Simulation summary

At the PBEsol level, the (111) surface of cubic SrF2 in Fm-3m (9.9 Å film) shows a valence band maximum below the vacuum level of 7.74 eV. When SrF2 (Fm-3m) is measured, the ionisation energy is 10.96 eV (printed as work function, counted from valence band top).

According to PBE+D3(BJ), the (010) facet of BiSb3Se2Te4 in No. 8 (4.2 Å film) has a valence band maximum below the vacuum level of 4.73 eV.

At the PBE level, a two-dimensional crystal of MoWS4 shows a valence band maximum below the vacuum level of 5.83 eV.

According to revTPSS, a two-dimensional crystal of alpha-PtO2 in No. 164 (4 layers) has a valence band maximum below the vacuum level of 6.98 eV.

According to PBE, the (110) facet of zinc-blende ZnSe (8.0 Å film) has a valence band maximum below the vacuum level of 5.77 eV. In experiments on it, the ionisation energy is 6.82 eV ((110) face, photothreshold).

At the PBE level, the (110) surface of cubic BAs in F-43m (6.8 Å film) shows a valence band maximum below the vacuum level of 5.16 eV.

At the r²SCAN+D3(BJ)-ATM level, a two-dimensional crystal of CaBiS2F in No. 129 (1 layer) shows a valence band maximum below the vacuum level of 5.02 eV.

At the r2SCAN level, a neutral bromine vacancy defect in a sheet of CaBr2 (36-atom cell) (remark: doubtful) shows a valence band maximum below the vacuum level of 4.31 eV.